Computed values

We ran rev-vdW-DF2//r2SCAN+rVV10 on the reaction Ge2H6(g) → GeH3* + GeH3* (dissociative adsorption; GeH3 goes to the Ge atom and GeH3 to the Si atom) at the two atoms of one dimer (bare Ge and bare Si) on otherwise H-covered Ge(001)-2×1 (2.56 nm² cell) (remark: r2SCAN+rVV10 missed its lab check on barriers) and found that its activation energy from the adsorbed state is 0.80 eV, its ΔETS with reactants at infinite separation as reference is 0.26 eV and its overall energy barrier (largest rise from any state to a later one) is 0.80 eV.